Calculated properties

- CdZn(CN2)2 [I-42d, No. 122]: r2SCAN+rVV10 ρ_calc 3.68 g/cm^3, energy relative to the most stable decomposition products 46 meV/atom, crystal binding energy relative to isolated atoms 4.75 eV per atom
- Be2BAsSeS [P3m1, No. 156]: r²SCAN ρ_calc 3.94 g/cm^3, energy relative to the most stable decomposition products 111 meV/atom, crystal binding energy relative to isolated atoms 4.33 eV per atom